First-principles data

Compound & Space group & Method & Result \\
\hline
Na3Ce2NpN6 & C2/m & r2SCAN+SOC & SOC-induced valence-band spin splitting 0.00 meV; linear spin-splitting coefficient for holes 0.00 eV Å; CB spin splitting 0.00 meV; conduction-band spin-splitting constant α 0.00 eV Å \\
CaAcPS & No. 160 & r2SCAN+SOC & SOC-induced valence-band spin splitting 0.00 meV; CB spin splitting 3 meV; conduction-band spin-splitting constant α 0.18 eV Å \\
AgBiTeSe & P63mc & r2SCAN+SOC & SOC-induced valence-band spin splitting 0.00 meV; CB spin splitting 0.00 meV \\
La2GeI2 & No. 166 & r2SCAN+SOC & SOC-induced valence-band spin splitting 0.00 meV; linear spin-splitting coefficient for holes 0.00 eV Å; CB spin splitting 0.00 meV; conduction-band spin-splitting constant α 0.00 eV Å \\
Ra2Ca2Bi2O & No. 139 & r2SCAN+SOC & SOC-induced valence-band spin splitting 0.00 meV; linear spin-splitting coefficient for holes 0.00 eV Å; CB spin splitting 0.00 meV; conduction-band spin-splitting constant α 0.00 eV Å \\
Cs2KNaH4 & No. 10 & r2SCAN+SOC & SOC-induced valence-band spin splitting 0.00 meV; linear spin-splitting coefficient for holes 0.00 eV Å; CB spin splitting 0.00 meV; conduction-band spin-splitting constant α 0.00 eV Å \\
Rb3AgGe4 & No. 59 & r2SCAN+SOC & SOC-induced valence-band spin splitting 0.00 meV; linear spin-splitting coefficient for holes 0.00 eV Å; CB spin splitting 0.00 meV; conduction-band spin-splitting constant α 0.00 eV Å \\
thallium(I) metaphosphate & No. 114 & r2SCAN+SOC & SOC-induced valence-band spin splitting 0.00 meV; CB spin splitting 52 meV \\
BaMgH3F & No. 63 & r2SCAN+SOC & SOC-induced valence-band spin splitting 0.00 meV; linear spin-splitting coefficient for holes 0.00 eV Å; CB spin splitting 0.00 meV; conduction-band spin-splitting constant α 0.00 eV Å \\
YBiBr6 & C2 & r2SCAN+SOC & SOC-induced valence-band spin splitting 76 meV; CB spin splitting 100 meV \\
C9H11N3O2S & No. 2 & r2SCAN+SOC & SOC-induced valence-band spin splitting 0.00 meV; linear spin-splitting coefficient for holes 0.00 eV Å; CB spin splitting 0.00 meV; conduction-band spin-splitting constant α 0.00 eV Å \\
Rb2(O2)F6 & P1 & r2SCAN+SOC & SOC-induced valence-band spin splitting 0.00 meV; CB spin splitting 0.00 meV \\
NaGaThCl6 & No. 102 & r2SCAN+SOC & SOC-induced valence-band spin splitting 7 meV; CB spin splitting 15 meV \\
Cs2Se2O5 & No. 8 & r2SCAN+SOC & SOC-induced valence-band spin splitting 0.00 meV; CB spin splitting 12 meV \\
BaAl2SnS6 & No. 15 & r2SCAN+SOC & SOC-induced valence-band spin splitting 0.00 meV; linear spin-splitting coefficient for holes 0.00 eV Å; CB spin splitting 0.00 meV; conduction-band spin-splitting constant α 0.00 eV Å \\
Fr2AsBr5 & I4mm & r2SCAN+SOC & SOC-induced valence-band spin splitting 0.00 meV; CB spin splitting 5 meV; conduction-band spin-splitting constant α 0.12 eV Å \\